When Hf<sub>2</sub>Co<sub>2</sub>Ag in P4/mbm is calculated with PBEsol+DMFT, the maximum long-time d-shell magnetic moment in the paramagnetic phase is 0.166 μB, the max. d-shell μ<sub>inst</sub> is 1.413 μB and the mass enhancement factor is 1.206.